DFT results

BaMgTiF7 (space group P21/c) by r2SCAN+U shifted to the HSE06 gap -> E_onset (direct absorption, α = 1/μm) 7.27 eV, calculated onset–gap separation (E_onset − E_gap) 3.87 eV, E_onset (direct absorption, α = 10/μm) 8.09 eV, direct absorption coefficient at 589 nm 0.00 per μm, ideal PCE at 0.5 μm absorber thickness (direct transitions only) 0.1 %
V₃SBr₇ (space group Cm) by r2SCAN+U+rVV10 -> electron effective mass parallel to the layers 7.7 mₑ, DOS effective mass m_d* of the conduction band 6.4 mₑ, effective density of states in the conduction band at room temperature 4.1e+20 cm^-3, spacing of the two lowest conduction bands in the spin channel of the CBM 0.03 eV, ΔE from CBM to opposite-spin CBM 1.07 eV, hole mass 4.9 mₑ
YCrSe₃ (space group Pnma) by HSE06 hybrid DFT -> calculated band gap E_g 0.7 eV
Y₃PdCu₂Al₃ (space group P-62m) by r2SCAN meta-GGA -> ε_2^inter(0.5 eV) 59, ε_2^inter(0.75 eV) 33, ε_2^inter(1 eV) 27, ε_2^inter(1.25 eV) 17, ε_2^inter(1.5 eV) 14, ε_2^inter(2 eV) 14
Ba₃LaIrO₆ (space group R-3c) by r2SCAN meta-GGA -> formation energy relative to the convex hull 0.0 meV/atom, cohesive energy E_c 5.74 eV/atom, D_calc 7.52 g cm⁻³, ΔE_f with SOC -2.638 eV/atom
CoCr₄Te₈ (space group P-3m1) by r2SCAN meta-GGA (remark: metallic, and in good metals electrons carry most of the heat) -> K/G 1.82, compressional wave velocity 3.39 km/s, transverse sound velocity 1.91 km/s, mean sound speed 2.12 km/s, Debye temperature 216 K, κ_ph,min 0.47 W m-1 K-1
C₁₄H₁₂BNO₈ (space group P-1) by r2SCAN+SOC -> electronic band gap at the r2SCAN+SOC level 3.63 eV
CeRhSn₂ (space group Cmcm) by r2SCAN meta-GGA -> main component V_zz of the EFG tensor at Rh -5.05 ×10²¹ V/m², quadrupole asymmetry parameter for rhodium 0.68